{"compound": "monoclinic HfO2", "space_group": "P21/c", "system": "interstitial Hf, charge -1, spin 1/2, about C1 symmetry", "method": "DD-PBE0 on HSE06 geometries", "total net spin on hafnium atoms [electrons]": 0.70, "total net spin on oxygen atoms [electrons]": 0.30}
{"compound": "Mo(CO)6 adsorbate on a clean bixbyite Y2O3(111) slab", "system": "intact molecule, surface coverage 0.52 nm^-2", "method": "r²SCAN+rVV10", "shortest O(adsorbate)-Y(surface) bond length [Å]": 2.38, "shortest C(adsorbate)-O(surface) bond length [Å]": 1.35, "largest change in d(Mo–C) from the free to the adsorbed molecule [Å]": 0.204, "largest change in d(C–O) from the free to the adsorbed molecule [Å]": 0.110}
{"compound": "Cl2 adsorbed on Si(100)-(2×1), with one OH and one H on each dimer, and every OH on the same side of the row", "system": "coverage 0.85 per nm², reacted: split into 2 × Cl (on Si), 1 Cl-Cl bond opened", "method": "RPBE-D3//r²SCAN+rVV10", "remark": "not checked against measurements; other products may be lower", "E_ads for reactive adsorption from the gas phase (negative if exothermic) [eV]": -3.44}
{"compound": "Ru(10-15) with adsorbed CH3C(C)CHC(CH)CH3", "method": "rev-vdW-DF2", "shortest adsorbate-to-substrate C–Ru bond distance [Å]": 2.03, "shortest adsorbate-to-substrate H–Ru bond distance [Å]": 1.81, "length of the longest C-C bond within the adsorbed species [Å]": 1.51, "d_max(C-H) within the adsorbate [Å]": 1.23}
{"compound": "orthorhombic IrSi", "space_group": "Pnma", "system": "isolated 0.42 nm thick (101) slab, 6 atomic layers thick, Ir surface and Si subsurface layers on each side, 0.21 Å apart before relaxation", "method": "PBEsol on rescaled r²SCAN geometries", "remark": "not checked against measurements; partly reconstructed from the ideal cut", "energy ΔE above the bulk crystalline phase (T = 0 K) [eV/atom]": 0.878, "effective surface energy γ_eff at 0 K (excess energy per nominal area) [J/m^2]": 2.08}
{"compound": "sapphire (Al2O3)", "system": "ruthenium substitutional on aluminum (RuAl), net spin moment: 1 μB for charge -2, 2 μB for charge -3, metastable defect configuration for charge -2", "method": "DD-r²SCAN", "remark": "one charge is never the lowest (negative U)", "(−2/−3) charge transition level above the VBM [eV]": 8.27, "(−2/−3) charge transition level below the CBM [eV]": 1.88}
{"compound": "surface reaction Al(C2H5)3Br(ads) + TaBr4(ads) → Al(C2H5)2Br(ads) + Ta(C2H5)Br4(ads) on Al-terminated Al3Ta(110)", "method": "r²SCAN+rVV10//rev-vdW-DF2", "remark": "this method puts whole depositions too far uphill", "reaction energy with each species adsorbed separately [eV]": 0.08}
{"compound": "the gas-phase ion-pair formation e⁻ + BCl3(py) → BCl2(py)⁺ + Cl⁻ + e⁻", "system": "py: pyridine", "method": "B2GP-PLYP-D3(BJ)//ωB97X-D3(BJ)", "remark": "not checked against measurements", "0 K thermochemical limit for the reaction [eV]": 6.14}
{"compound": "gaseous Zr(MeCp)(OMe)", "system": "name: methoxo(methylcyclopentadienyl)zirconium", "method": "r²SCAN-D4//ωB97X-D3(BJ)", "remark": "not checked against measurements; a ground state's spin is unsure", "adiabatic electron affinity (AEA) [eV]": 0.35, "vertical detachment energy (VDE) of the anion [eV]": 0.34}
{"compound": "gaseous GaMe2(iPr)", "system": "name: isopropyldimethylgallium", "method": "ωB97M-V//ωB97X-D3(BJ)", "remark": "the ion is at best metastable", "Ga-centred 4p character of the orbital holding the additional electron in the structurally relaxed anion [%]": 54, "Ga-centred 4s character of the orbital holding the additional electron in the structurally relaxed anion [%]": 14, "H-centred 1s character of the orbital holding the additional electron in the structurally relaxed anion [%]": 9, "C-centred 2p character of the orbital holding the additional electron in the structurally relaxed anion [%]": 8, "fraction of the relaxed anion's excess-electron orbital outside the occupied free-atom shells [%]": 12, "excess-electron orbital RMS radius (optimised anion) [Å]": 2.4}
{"compound": "B-doped wurtzite Al0.75Sc0.25N with B on 8.33% of cation sites", "system": "(0001) thin film under 0% biaxial strain, one quasirandom Al32Sc12B4N48 supercell, monodomain state", "method": "r²SCAN+rVV10", "remark": "not checked against measurements", "elastic stiffness C11 [GPa]": 304, "elastic stiffness C12 [GPa]": 140, "elastic stiffness C13 [GPa]": 123, "elastic stiffness C33 [GPa]": 244, "elastic stiffness C44 [GPa]": 101}
{"compound": "amorphous organosilica (SiCOH) with a quarter of its siloxane linkages replaced by Si-CH2-Si (represented by Si32C16O48H32)", "system": "reaction Si-O + HBr → Si-Br + H-O of one molecule with one Si-O bond, one typical bond, r = 1.62 Å, θ(Si–O–Si) = 144°, nearest neighbors of attacked Si: 4 O, of leaving O: 2 Si", "method": "r²SCAN+rVV10", "remark": "barely checked against measurements; the glass is a bond-switching model; probably about 0.2 eV too low, to judge by coupled cluster on molecules; the attacked bond doesn't fully break", "barrier height ΔE‡ relative to the infinitely separated molecule and glass [eV]": 1.47, "activation energy relative to the molecule's lowest-energy state next to the bond [eV]": 1.24}
{"compound": "pristine W(110)", "system": "Si atom (bonded to N and 3 C) of intact adsorbed SiMe3(NMe2), 0.88 nm⁻² coverage", "method": "r²SCAN ΔSCF on r²SCAN+rVV10 geometries", "remark": "not checked against measurements", "core-level Si 2p3/2 binding-energy shift (relative to Si bonded to N and 3 C in gaseous SiMe3(NMe2), after adding the adsorbate-free surface's work function) [eV]": 0.37, "initial-state part of the Si 2p3/2 shift (relative to Si bonded to N and 3 C in gaseous SiMe3(NMe2), after adding the adsorbate-free surface's work function) [eV]": 2.22, "final-state (screening) part of the Si 2p3/2 shift (relative to Si bonded to N and 3 C in gaseous SiMe3(NMe2), after adding the adsorbate-free surface's work function) [eV]": -1.85}
{"compound": "CH2C(O)CHC(CH2)O adsorbed on Rh(111) precovered with 6.0 CO per nm²", "system": "1.01 nm² cell", "method": "rev-vdW-DF2", "q_ads (Bader) [e]": -0.55, "change in work function due to adsorption [eV]": -0.56, "largest harmonic frequency of the adsorbed species [cm⁻¹]": 3111}
{"compound": "YF3(010) slab", "system": "reaction Y* + 3 F* + 2 NH3(g) → Y vacancy + YF3(NH3)2(g) at a top Y atom (originally bonded to 8 F), in-plane supercell area: 1.66 nm2", "method": "ωB97M-V//r²SCAN+rVV10", "remark": "not checked against measurements", "overall reaction energy per removed atom [eV]": 4.26}
{"compound": "180° wall between polar domains on the (11-20) plane of wurtzite Al0.667Sc0.167Ga0.167N", "system": "armchair inversion domain boundary, single random configuration of 240 sites", "method": "r²SCAN+rVV10", "mean Al bond length inside a domain [Å]": 1.901, "mean Sc bond length inside a domain [Å]": 2.063, "mean Ga bond length inside a domain [Å]": 1.951, "mean bond length d_av of Al in the domain-wall layer [Å]": 1.895, "mean bond length d_av of Sc in the domain-wall layer [Å]": 2.057, "mean bond length d_av of Ga in the domain-wall layer [Å]": 1.948}
{"compound": "CHCHCC adsorbed on Mo(111)", "method": "RPBE//rev-vdW-DF2", "remark": "the same calculation in rev-vdW-DF2 missed its lab check", "formation energy relative to CH4(g) and H2(g) [eV]": 4.61}
{"compound": "gaseous ZnMe(nPr)", "system": "name: methyl(propyl)zinc", "method": "ωB97M-V//ωB97X-D3(BJ)", "remark": "not checked against measurements", "adiabatic ionization energy [eV]": 8.39}
{"compound": "ε1-Cu3Ge", "system": "r2SCAN-relaxed structure, a < c < b", "method": "r²SCAN+SOC + Boltzmann transport with a constant relaxation time", "remark": "the same calculation in r2SCAN missed its lab check on Hall coefficients for a constant mean free path", "ordinary R_H at 295 K (H ∥ a, low-field limit, negative if electron-like) [×10⁻¹⁰ m³/C]": 1.40, "ordinary R_H (B ∥ b, B → 0, 295 K) [×10⁻¹⁰ m³/C]": 0.498, "low-field ordinary Hall coefficient R_H at 295 K for B ∥ c [×10⁻¹⁰ m³/C]": 1.07, "orientationally averaged weak-field ordinary Hall coefficient at 295 K [×10⁻¹⁰ m³/C]": 0.990}
{"compound": "the reaction CH3O* → CH3* + O* on Si-terminated C54-TiSi2(111)", "method": "rev-vdW-DF2", "remark": "this method missed its lab check", "activation energy (E_a) relative to the adsorbed reactant state [eV]": 1.41}
{"compound": "tBuNH2 adsorbed on hydroxylated anatase TiO2(001), with 4.7 terminal OH per nm²", "system": "coverage 0.78 per nm², reacted: C4H12N (with H from the surface, unbound)", "method": "ωB97M-V//r²SCAN+rVV10", "remark": "not checked against measurements; the real surface's reconstruction is left out; other products may be lower", "E_ads for reactive adsorption from the gas phase (negative if exothermic) [eV]": -1.26}
{"compound": "5-layer stack of WS2 in AbA BcB CaC AbA BaB stacking", "system": "site order: bottom to top, uppercase = anion", "method": "optB86b-vdW", "remark": "not checked against measurements", "lattice constant (fixed at the monolayer value) [Å]": 3.168, "areal binding energy per interlayer interface [meV/Å²]": 25.18, "electrostatic potential jump from the vacuum below to the vacuum above [mV]": -173.0, "vertical 2D polarization (up is positive) [pC/m]": -1.532}
{"compound": "Ta-for-Hf substitution at the (010)-plane 180° ferroelectric domain wall in o-phase (Pca2_1) Hf0.5Zr0.5O2", "system": "for a defect in the +1 charge state at (0, 0, 0) of the nonpolar parent cell, one per 53 Å² of Pbca-like wall, tetragonal distortion inverted, polar layers in registry, cation layers alternating along c", "method": "r²SCAN on r²SCAN+rVV10 geometries", "remark": "not checked against measurements; uncorrected for its images' field, which can attract the wall", "defect-to-DW binding energy (positive means attraction) [eV]": -0.005, "unsigned energy difference of the defect between the two domains [eV]": 0.001}
{"compound": "bare a-InGaZnO4 surface", "system": "F atom (bonded to C; F-C 1.39 Å) of intact adsorbed hexafluorobutadiene, 0.86 nm⁻² coverage", "method": "HSE06 ΔSCF on r²SCAN+rVV10 geometries", "remark": "its lab check passed, but had no case like this; one small patch, and a learned potential made the glass; a bond of the surface opens", "F 1s BE (vs. E_vac of the adsorbate-free surface, one-point calibration to experiment) [eV]": 691.46}
{"compound": "wurtzite CdS", "system": "yttrium substitutional on cadmium (YCd)", "method": "HSE06", "remark": "this method missed its lab check", "highest stable charge q [e]": 1, "minimum stable charge q_min [e]": 0.00}
{"compound": "P42/nmc Hf0.75Zr0.25O2 containing 6.25% uncompensated V_O per O site", "system": "stress-free, Hf24Zr8O60 SQS supercell, one configuration", "method": "HSE06", "remark": "not checked against measurements", "shortest pseudocubic lattice parameter [Å]": 5.063, "intermediate edge length of the pseudocubic cell [Å]": 5.064, "longest cell edge in the pseudocubic setting [Å]": 5.168}
{"compound": "gas-phase reaction WOF4(CO) → WOF4 + CO", "method": "r²SCAN-D4//PBE0-D3(BJ)", "remark": "this method missed its lab check", "bond dissociation energy at 298 K (as an enthalpy) [kJ mol⁻¹]": 31.1}
{"compound": "hydroxylated (-111) surface of monoclinic ZrO2, with 4.5 bridging OH groups per nm²", "system": "reaction O-H* + MoOF4 → O-MoOF3* + HF, 1.33 nm² periodic slab model", "method": "optB88-vdW//r²SCAN+rVV10", "remark": "not checked against measurements", "energy change of reaction from isolated reactants to adsorbed products [eV]": -2.86}
{"compound": "S at the Rh(111)/3C-SiC(111) coincidence interface with Si-terminated SiC", "system": "on the highest-compression Rh site, 1 solute per 0.75 nm², 4:3 surface-cell ratio, 30° in-plane rotation, SiC under 0.7% and 0.7% strain", "method": "r2SCAN", "remark": "not checked against measurements; an idealized interface, with no sites tried inside the SiC", "impurity segregation energy with respect to the substitutional position in bulk Rh (negative = attractive) [eV]": -0.30}
{"compound": "the gas-phase reaction HfCpCl3 + C6H5OH → Hf(OC6H5)CpCl2 + HCl", "system": "second reactant: a molecular model of a phenolic hydroxyl; surface modeled: an oxidised carbon mask, or a resist", "method": "r²SCAN-D4//ωB97X-D3(BJ)", "remark": "not checked against measurements", "H(TS) − H(separated reactants) at 298 K on the singlet (S = 0) surface [kJ mol⁻¹]": 14.5}
{"compound": "gas-phase electron-impact dissociative ionization RuH2(CO)4 + e⁻ → H⁺ + RuH(CO)4 + 2e⁻", "method": "ωB97M-V//ωB97X-D3(BJ)", "remark": "not checked against measurements", "0 K thermochemical limit for the reaction [eV]": 16.58}
{"compound": "Cl2 on the pristine trigonal α-quartz SiO2 (0001) surface closed by siloxane bridges", "system": "intact molecule, surface coverage 0.70 nm^-2", "method": "r²SCAN+rVV10", "remark": "not checked against measurements", "ΔE_ads (negative means binding) [eV]": -0.20}